PET-OMat-S (machine-learned potential) predicts that Ta2Ni5Pd5 (Pmmm) (-1% uniaxial strain along [010]) has a strain energy of 0.667 meV atom⁻¹ and a σ (uniaxial, tension positive) of -1.562 GPa.
PBEsol predicts that AuIn₂ (Pnma, #62) (biaxially strained by +1% in the (010) plane) has a strain energy of 1.156 meV atom⁻¹ and an average of the two in-plane principal stresses (tension taken as positive) of 0.776 GPa.
SevenNet-0 (machine-learned potential) gives Cs₂InF₅ (P4/mmm, #123) (biaxially strained by -0.75% in the (001) plane) a strain energy of 0.253 meV atom⁻¹ and an average of the two in-plane principal stresses (tension taken as positive) of -0.219 GPa.
PET-OMAD-S (machine-learned potential) gives Nb₂WMo₄ (Fmm2, #42) (uniaxially strained by +3.6% along [010]) a strain energy of 11.88 meV atom⁻¹ and a σ (uniaxial, tension positive) of 6.799 GPa.
PBEsol gives SrMgSn2Se4 (Cmmm) (+3% biaxial strain in the (100) plane) a strain energy of 13.93 meV atom⁻¹ and an average of the two in-plane principal stresses (tension taken as positive) of 2.768 GPa.
PET-OMat-S (machine-learned potential) gives Rb₂CoF₄ (I4/mmm, #139) (uniaxially strained by +1% along [110]) a strain energy of 0.322 meV atom⁻¹ and a σ (uniaxial, tension positive) of 0.582 GPa.
PBEsol predicts that Hf₃ZrPd₄Ge₄ (Pm, #6) (biaxially strained by +0.5% in the (001) plane) has a strain energy of 0.752 meV atom⁻¹ and an average of the two in-plane principal stresses (tension taken as positive) of 1.447 GPa.
SevenNet-l3i5 (machine-learned potential) gives TiVGe₄ (F222, #22) (biaxially strained by +0.8% in the (001) plane) a strain energy of 1.218 meV atom⁻¹ and an average of the two in-plane principal stresses (tension taken as positive) of 1.542 GPa.
Stillinger-Weber (force field) predicts that Hg₄ZnSeTe₄ (I4̄m2, #119) (biaxially strained by +1% in the (001) plane) has a strain energy of 1.088 meV atom⁻¹ and an average of the two in-plane principal stresses (tension taken as positive) of 0.550 GPa.
SevenNet-0 (machine-learned potential) gives Ag3AuHg2O8 (P-1) (-2% uniaxial strain along [100]) a strain energy of 1.554 meV atom⁻¹ and a σ (uniaxial, tension positive) of -1.772 GPa.
PET-OMAD-S (machine-learned potential) predicts that Y₃Sc₃Al₂N₈ (R3m, #160) (uniaxially strained by +1.5% along [11̄00]) has a strain energy of 2.234 meV atom⁻¹ and a σ (uniaxial, tension positive) of 4.024 GPa.
MACE-MPA-0 (machine-learned potential) predicts that BaCa₂Sn (Cmcm, #63) (biaxially strained by +1.6% in the (001) plane) (remark: doubtful: it relaxed to a cell whose proportions differ from the given one's by over 8%) has a strain energy of 2.730 meV atom⁻¹ and an average of the two in-plane principal stresses (tension taken as positive) of 0.656 GPa.
PET-OMat-S (machine-learned potential) predicts that B19 TiAu (Pmma) (+0.75% uniaxial strain along [010]) has a strain energy of 0.160 meV atom⁻¹ and a σ (uniaxial, tension positive) of 0.421 GPa.
MACE-MPA-0 (machine-learned potential) gives InGaP₂ (P3m1, #156) (biaxially strained by -1.5% in the (0001) plane) a strain energy of 4.894 meV atom⁻¹ and an average of the two in-plane principal stresses (tension taken as positive) of -2.240 GPa.
MACE-MPA-0 (machine-learned potential) predicts that Mo₄Rh₈Co₃Ni (Cm, #8) (biaxially strained by +1% in the (010) plane) has a strain energy of 4.294 meV atom⁻¹ and an average of the two in-plane principal stresses (tension taken as positive) of 4.927 GPa.
r²SCAN gives K2PbCd2Te4 (C2/m) (+1% uniaxial strain along [100]) a strain energy of 0.348 meV atom⁻¹ and a σ (uniaxial, tension positive) of 0.380 GPa.
PET-OMAD-S (machine-learned potential) gives hexagonal palladium silicide (biaxially strained by +1% in the (101̄0) plane) a strain energy of 1.456 meV atom⁻¹ and an average of the two in-plane principal stresses (tension taken as positive) of 1.671 GPa.
MACE-MPA-0+D3(BJ) (machine-learned potential) gives Zn2Cd2SSeTe2 (Amm2) (-0.8% biaxial strain in the (001) plane) a strain energy of 0.480 meV atom⁻¹ and an average of the two in-plane principal stresses (tension taken as positive) of -0.353 GPa.
PBEsol gives marcasite FeS2 (Pnnm) (+2.4% uniaxial strain along [010]) a strain energy of 9.702 meV atom⁻¹ and a σ (uniaxial, tension positive) of 9.622 GPa.
PET-OMAD-S (machine-learned potential) predicts that RhPd₈ (I4/mmm, #139) (under biaxial strain of +2.25% in the (001) plane, other dimensions fixed) has a strain energy of 18.32 meV atom⁻¹ and an average of the two in-plane principal stresses (tension taken as positive) of 8.157 GPa.
MACE-MPA-0 (machine-learned potential) gives G-phase MnAl₁₂ (uniaxially strained by -0.75% along [111]) a strain energy of 0.341 meV atom⁻¹ and a σ (uniaxial, tension positive) of -0.934 GPa.
PET-OMat-S (machine-learned potential) predicts that Be₂Mg₃Se₂Te₃ (R3m, #160) (biaxially strained by +1% in the (0001) plane) has a strain energy of 1.342 meV atom⁻¹ and an average of the two in-plane principal stresses (tension taken as positive) of 0.755 GPa.
PBEsol predicts that hafnon (hafnium silicate) (biaxially strained by -1% in the (001) plane) has a strain energy of 3.011 meV atom⁻¹ and an average of the two in-plane principal stresses (tension taken as positive) of -4.302 GPa.
EAM (force field) predicts that AuCu₅ (Pmmn, #59) (uniaxially strained by +1.5% along [001]) has a strain energy of 1.149 meV atom⁻¹ and a σ (uniaxial, tension positive) of 1.868 GPa.